First-principles data

An O atom (bonded to 2 In and 1 Ga; 3.38 Å from the defect) at interstitial H (charge -1; as H on metal; nearest metals In at 1.8 Å, In at 2.0 Å, Ga at 2.8 Å, In at 3.0 Å and Ga at 3.1 Å) in non-crystalline In-Ga oxide of metal composition In:Ga = 3:1 was studied in LAK on r2SCAN geometries (remark: such values missed their lab check; a learned potential made the glass; usually not the lowest form at this charge), where its quadrupole coupling C_Q of ¹⁷O equals 3.61 MHz.

Within LAK on r2SCAN geometries, an O atom (bonded to 1 In and 2 Ga; 3.04 Å from the defect) at an O vacancy (charge 0; the missing O was bonded to 3 In and 1 Zn; nearest metals In at 1.4 Å, In at 2.0 Å, In at 2.7 Å, Zn at 2.7 Å and Ga at 3.1 Å) in amorphous InGaZnO4 generated with a cooling rate of 3 K/ps (remark: such values missed their lab check; a learned potential made the glass; it may ionize in a larger cell) is found to have a quadrupole coupling C_Q of ¹⁷O of 5.38 MHz.

the O–Tl pair (neutral atoms, isolated) (lowest electronic state found, spin-unrestricted) was studied in scalar-relativistic r2SCAN, where its expectation value of S² (0.5 Å apart) equals 0.76, its expectation value of S² (0.6 Å apart) equals 0.76, its expectation value of S² (0.7 Å apart) equals 0.76, its expectation value of S² (0.8 Å apart) equals 0.75, its expectation value of S² (0.9 Å apart) equals 0.75 and its expectation value of S² (1 Å apart) equals 0.75.

The initial uptake of MoCl5 after the inhibitor tris(dimethylamino)(methyl)silane (100 Pa; a layer with a one-molecule gap in each cell wherever it stays) on bare Mo(110) versus amorphous SiO2 with 4.1 OH per nm² (precursor at 10 Pa) was studied in transition-state theory on rev-vdW-DF2//r2SCAN+rVV10 (no better than guessing on published processes) (remark: this method missed its lab check on sticking probabilities; first steps on ideal surfaces, not a film's selectivity; one patch of a glass that a learned potential made; the slab has a lower form; this approach missed its lab check on selectivity; uptake on Mo(110) may be too high; uptake on SiO2 is rough), where its log10 of the uptake rate on Mo(110) over that on SiO2 (250 °C) equals 1.7 and its log10 of the uptake rate on Mo(110) over that on SiO2 (400 °C) equals 2.5.

regular network O atom close to the interface of amorphous Al2O3 on amorphous InGaZnO4 (1.4 Å into the amorphous Al2O3 from interface 2, total charge +1, reaction: among the atoms of O-H, a step that breaks In-O, In-O, In-O, Zn-O, O-Al, O-H, Al-O and Al-O and forms In-O, In-O, In-O, O-Al, O-Al and O-H) was studied in HSE06 (remark: one path at one site in one model; a more direct path may be much lower; may include a change elsewhere in the stack; the products have a lower arrangement; not checked against measurements), where its reverse barrier equals 1.07 eV.

Within r2SCAN ΔSCF on r2SCAN+rVV10 geometries, a surface Co atom (bonded to H and 9 Co, and to Si of the adsorbate; 0.1 Å above the adsorbate-free surface's top heavy atom; one of 6 alike) beside reacted trisilylamine (split into H8NSi3 (on Co) and H (on Co)) on Co(0001) (clean surface) (coverage 1.19 per nm²) (remark: its lab check passed, but had no case like this; other products may be lower; about the mean of a spin-split line) is found to have a core-level Co 2p3/2 binding-energy shift (relative to the substrate's own line) of 0.07 eV, an initial-state part of the Co 2p3/2 shift (relative to the substrate's own line) of -0.10 eV and a final-state (screening) part of the Co 2p3/2 shift (relative to the substrate's own line) of 0.17 eV.

Within a collision-limit estimate on r2SCAN-D4//PBE0-D3(BJ), the gas-phase reaction BH3(thf) → BH3 + THF (thf: tetrahydrofuran) (remark: not checked against measurements) is found to have a log10 of an upper bound on the high-pressure rate constant in s⁻¹ (200 °C) of 7.6, a log10 of an upper bound on the high-pressure rate constant in s⁻¹ (300 °C) of 9.3 and a log10 of an upper bound on the high-pressure rate constant in s⁻¹ (400 °C) of 10.5.

the gas-phase dissociation GeH2(NHMe2) → GeH2 + HNMe2 was studied in CCSD(T)//ωB97X-D3(BJ) (remark: not checked against measurements), where its bond dissociation energy at 0 K equals 1.22 eV.

antipolar orthorhombic (Pbca) Hf0.5Zr0.5O2 with Ga on 6.25% of the cation sites, Sc on 6.25% of the cation sites and compensating vacancies on 3.12% of the O sites (stress-free, one quasi-random Hf14Zr14Ga2Sc2O62 cell) was studied in r2SCAN+rVV10, where its volume per cation site equals 32.98 Å³.

An ordered monolayer of the phosphonic acid C4H11O3P (R-PO(OH)2 → RPO3H* + ½ H2, R = butyl) on unmodified tantalum (110) (3.72 molecules per nm², 2 per cell) was studied in rev-vdW-DF2 (remark: this kind of calculation missed its lab check; such changes were mostly too negative), where its change in work function on coating equals -2.39 eV.

Within RPBE on rescaled r2SCAN geometries, O bound to a monovacancy in Pt (Fm-3m) (vacancies in equilibrium, under 1 bar of O2, if no compound forms) (remark: not checked against measurements; run without spin, though r2SCAN would give the crystal moments) is found to have a log10 of the solubility in O atoms per host atom (100 °C) of -22.4, a log10 of the solubility in O atoms per host atom (400 °C) of -14.1 and a log10 of the solubility in O atoms per host atom (800 °C) of -10.2.

the gas-phase reaction TeH(OtBu) → TeH(OH) + Me2C=CH2 was studied in ωB97M-V//PBE0-D3(BJ) (remark: not checked against measurements), where its activation enthalpy at 298 K (one step) equals 226.1 kJ/mol, its Gibbs energy of activation at 298 K and 1 bar (one step) equals 222 kJ/mol, its Gibbs energy of activation at 500 K and 1 bar (one step) equals 220 kJ/mol and its Gibbs energy of activation at 700 K and 1 bar (one step) equals 217 kJ/mol.